First-principles data

Compound; System; Functional; Remark; Piezoelectric charge constant d33,f of a clamped film, perpendicular to the film plane [pm/V]
tin-doped Hf0.5Zr0.5O2 in the polar Pca2_1 phase, Sn on 6.25% of cation sites; biaxially strained (+2%) (111) film, one Hf15Zr15Sn2O64 special quasi-random supercell, monodomain state, direction 1 the long axis and direction 3 the polar axis, with P measured from fluorite; LDA; not checked against measurements; -1.16